DFT results

According to GGA-PBEsol, La2IrSn4 [Amm2] has a maximum first-shell bond length around tin of 3.300 Å.

At the GGA-PBEsol level, monoclinic Ag$_{3}$Cu$_{3}$Sn$_{2}$ [Pm] (-3% isotropic strain within the (001) plane) shows a maximum first-shell bond length around tin of 3.070 Å and an out-of-plane strain normal to (001) of 4.645 %.

According to GGA-PBE, orthorhombic ordered SnS$_{1.5}$Se$_{0.5}$ [Ima2] (+0.5% isotropic strain within the (001) plane) has a maximum first-shell bond length around tin of 2.726 Å and an out-of-plane strain normal to (001) of -0.243 %.

At the r²SCAN level, Au3CuSn4 [P2/m] (-1.6% biaxial strain in the (010) plane) shows a maximum first-shell bond length around tin of 2.952 Å and an out-of-plane strain normal to (010) of 1.874 %.

According to GGA-PBEsol, NiSn [Pnma] (-1.5% uniaxial strain along [001]) has a maximum first-shell bond length around tin of 2.676 Å and a mean ε$_{trans}$ of 0.495 %.

At the r²SCAN level, monoclinic SnSi$_{2}$Ge$_{3}$ [Cc] (+1.5% isotropic strain within the (001) plane) shows a maximum first-shell bond length around tin of 2.658 Å and an out-of-plane strain normal to (001) of -0.542 %.

At the r²SCAN level, Ni3Sn2Bi2 [C2/m] (+1.5% biaxial strain in the (001) plane) shows a maximum first-shell bond length around tin of 2.821 Å and an out-of-plane strain normal to (001) of -1.502 %.

According to r²SCAN, orthorhombic ordered Sn$_{0.4}$Si$_{0.1}$Ge$_{0.5}$ [Imm2] (uniaxial strain ε = +3% along [010]) has a maximum first-shell bond length around tin of 2.784 Å and a mean ε$_{trans}$ of -0.689 %.

At the PBE+D3(BJ) level, monoclinic ordered SnS$_{1.75}$Se$_{0.25}$ [Pm] (uniaxial strain ε = +3% along [100]) shows a maximum first-shell bond length around tin of 2.729 Å and a mean ε$_{trans}$ of -0.845 %.

At the r²SCAN level, orthorhombic SnSi$_{3}$CGe$_{3}$ [Pmm2] (-2.4% isotropic strain within the (001) plane) shows a maximum first-shell bond length around tin of 2.561 Å and an out-of-plane strain normal to (001) of 1.710 %.

At the PBE+D3(BJ) level, Sn4S3Se5 [Cm] (+1% biaxial strain in the (100) plane) shows a maximum first-shell bond length around tin of 2.735 Å and an out-of-plane strain normal to (100) of -1.103 %.

At the GGA-PBE level, orthorhombic ordered Sn$_{0.5}$Ge$_{0.5}$O$_{2}$ [Pmn2$_{1}$] (-0.8% isotropic strain within the (001) plane) shows a maximum first-shell bond length around tin of 2.105 Å and an out-of-plane strain normal to (001) of 0.936 %.

According to GGA-PBEsol, Sn4S5Se3 [Cm] (-1.6% biaxial strain in the (001) plane) has a maximum first-shell bond length around tin of 2.693 Å and an out-of-plane strain normal to (001) of 0.687 %.

According to GGA-PBE, triclinic ordered ZnSn$_{0.25}$Ge$_{0.25}$Si$_{0.5}$N$_{2}$ [P1] has a maximum first-shell bond length around tin of 2.076 Å.

At the rev-vdW-DF2 level, orthorhombic SnPbSeTe [Pmn2$_{1}$] (3 GPa) shows a maximum first-shell bond length around tin of 2.855 Å and a relative volume change of -8.083 %.

According to GGA-PBE, monoclinic ordered SnGe$_{0.5}$Si$_{1.5}$N$_{4}$ [Pm] (uniaxial strain ε = -3.6% along [001]) has a maximum first-shell bond length around tin of 2.085 Å and a mean ε$_{trans}$ of 1.032 %.